When a (001) film of Au₅Ag₆Ga (about 12 Å thick ({110} on the underlying tetragonal axes), with In for the outermost Ag) is calculated with HSEsol, the calculated VBM–CBM gap is 0.00 eV.
When the (11-20) surface of CaCdPH (P63mc) (4.2 Å film) is calculated with HSE06, the calculated VBM–CBM gap is 2.78 eV.
When the AuSnBi(112̄0) surface (P3m1, no. 156) (10.5 Å film) is calculated with HSE06, the calculated VBM–CBM gap is 0.00 eV.
When the Sc₂Pt₂Ga(100) surface (Immm, no. 71) (6.3 Å film) is calculated with HSE06, the calculated VBM–CBM gap is 0.00 eV.
We ran PBEsol on the (11-20) surface of AgTlO2 (R-3m) (3.4 Å film) and found that its calculated VBM–CBM gap is 0.62 eV.
When Mg₆Te₅Se (C2/m, no. 12) is calculated with r2SCAN, the calculated VBM–CBM gap is 1.08 eV.
When ordered BeZn₀.₇₅Cd₀.₂₅S₀.₅Te₁.₅ (Fmm2, no. 42) is calculated with r2SCAN, the calculated VBM–CBM gap is 1.90 eV.
When a sheet of TiSnSe₄ (C2/m, no. 12) (1 layer) is calculated with HSE06+D3(BJ), the calculated VBM–CBM gap is 0.00 eV.
We ran SG4 on ZrMo₂Se₆ (P3̄1c, no. 163) and found that its calculated VBM–CBM gap is 0.00 eV.
We ran HSE06 on the (0001) surface of TaW2Mo2 (R-3m) (4.6 Å film) and found that its calculated VBM–CBM gap is 0.00 eV.
When Zr3Nb3Sn2Pb (P-62m) is calculated with HSE06, the calculated VBM–CBM gap is 0.00 eV.
When the Zr₄AlAs(101) surface (P4/mcc, no. 124) (6.3 Å film) is calculated with HSE06, the calculated VBM–CBM gap is 0.00 eV.
We ran HSE06 on the LiCaBi(100) surface (Pnma, no. 62) (3.8 Å film) and found that its calculated VBM–CBM gap is 1.38 eV.
We ran HSE06 on the ZrPt₇Si₂(100) surface (I4/mmm, no. 139) (6.0 Å film) and found that its calculated VBM–CBM gap is 0.00 eV.
When the (11-20) surface of SrCaRhGa (R3m) (4.3 Å film) is calculated with HSE06, the calculated VBM–CBM gap is 0.00 eV.
We ran HSE06 on MgZr (P4/nmm, no. 129) and found that its calculated VBM–CBM gap is 0.00 eV.
When a (010) film of CaO₃ (about 9 Å thick) is calculated with HSE06, the calculated VBM–CBM gap is 4.75 eV.
When a sheet of Ge₂PtSe₂Te₂ (C2/m, no. 12) (3 layers) is calculated with HSE06+D3, the calculated VBM–CBM gap is 0.81 eV.
When the In₂SnSe(110) surface (I4̄2d, no. 122) (9.0 Å film) is calculated with HSE06, the calculated VBM–CBM gap is 1.10 eV.
We ran HISS on the CuSnSbSe₃(010) surface (P2₁/m, no. 11) (10.0 Å film) and found that its calculated VBM–CBM gap is 1.00 eV.
When IrIn2O6 (Pnnm) is calculated with r2SCAN+D3(BJ)-ATM, the calculated VBM–CBM gap is 0.00 eV.
When the AgZn₂GaS₄(100) surface (I4̄2m, no. 121) (11.0 Å film) is calculated with r2SCAN, the calculated VBM–CBM gap is 1.80 eV.
When the (100) surface of Co2Ni (I4/mmm) (3.7 Å film) is calculated with LDA, the calculated VBM–CBM gap is 0.00 eV.
When the BaNi₂SnSb(100) surface (P4/nmm, no. 129) (6.8 Å film) is calculated with HSE06, the calculated VBM–CBM gap is 0.00 eV.